First-principles data

We ran hybrid DFT (HSE06) on L12 MnNi3 (Pm-3m) (remark: doubtful: it includes the strain energy of another functional's geometry) and found that its formation energy is -0.2 eV per atom. We ran PET-OMat-S (machine-learned potential) on Ta4ReWCr2 (Pmm2) and found that its formation energy is -0.1 eV per atom. We ran rev-vdW-DF2 on a 2D form of HfSSe and found that its formation energy is -1.5 eV per atom. We ran WC on Ta3Rh (Pm-3n) (remark: doubtful: it includes the strain energy of another functional's geometry) and found that its formation energy is -0.3 eV per atom. We ran AM05 on NaAgCdSeS (P3m1) (2 + 2 superlattice) and found that its formation energy is -0.6 eV per atom. We ran hybrid DFT (HSE06) on BaAuGa (Pnma) and found that its formation energy is -0.6 eV per atom. When Mg2TiGeO6 (Amm2) (2 + 2 superlattice) is calculated with DFT (r2SCAN), the formation energy is -2.7 eV per atom. We ran optPBE-vdW on AlSbGa2Se4Te2 (R3m) (2 + 2 superlattice) (remark: doubtful: it includes the strain energy of another functional's geometry) and found that its formation energy is -0.4 eV per atom. When CaYSeS (P4/mmm) (1 + 1 superlattice) is calculated with DFT (PBEsol), the formation energy is -2.0 eV per atom. We ran r2SCAN+rVV10 on TaNb3Co4 (I4mm) and found that its formation energy is 0.1 eV per atom. When Rb2CuAuC4 (P4/mmm) (2 + 2 superlattice) is calculated with DFT (r2SCAN), the formation energy is 0.1 eV per atom. We ran DFT-LDA on Mn3Co (Pmmn) (remark: doubtful: it includes the strain energy of another functional's geometry) and found that its formation energy is -0.1 eV per atom. We ran mBEEF on Ba2ZnHgO4 (P21/m) (2 + 2 superlattice) (remark: doubtful: it includes the strain energy of another functional's geometry) and found that its formation energy is -2.0 eV per atom. We ran LAK on PdAuNiSn2 (P3m1) (remark: doubtful: it includes the strain energy of another functional's geometry) and found that its formation energy is -0.1 eV per atom. When Y6PdPtZn4 (Pmmm) (2 + 2 superlattice) is calculated with PET-OMat-S (machine-learned potential), the formation energy is -0.6 eV per atom. When TiFe2Al (Fm-3m) is calculated with DFT (PBEsol), the formation energy is -0.5 eV per atom.